L12 TiPd3, Pd-site Li (LiPd), 1 in 24 by DFT (r2SCAN) -> DOS near EF (about ±0.4 eV) 0.930 states/eV per atom
NbV2 (P63/mmc), Hf substituting for V (6-fold site), 1 in 24 by DFT (r2SCAN) -> DOS near EF (about ±0.4 eV) 1.030 states/eV per atom
trigonal Pt2In3 (#164) by WC -> DOS near EF (about ±0.4 eV) 0.251 states/eV per atom
Sr4Sn3Si (Pmm2) by BEEF-vdW -> DOS near EF (about ±0.4 eV) 0.446 states/eV per atom
monoclinic Zr3Pd3NiAs4 (#6), neutral missing Pd atom (VPd) (next to 4 As), 33-atom cell by DFT (r2SCAN) -> DOS near EF (about ±0.4 eV) 0.276 states/eV per atom
rhombohedral SnGeIn4Se8 (#160), neutral missing In atom (VIn) (4-fold site), 28-atom cell by DFT (r2SCAN) -> DOS near EF (about ±0.4 eV) 0.114 states/eV per atom
tetragonal W2B (#140), W-site Re (ReW), 1 in 16 by optB88-vdW -> DOS near EF (about ±0.4 eV) 0.554 states/eV per atom
triclinic Ti2V8GeSi5 (#1) by hybrid DFT (HSE06) -> DOS near EF (about ±0.4 eV) 0.560 states/eV per atom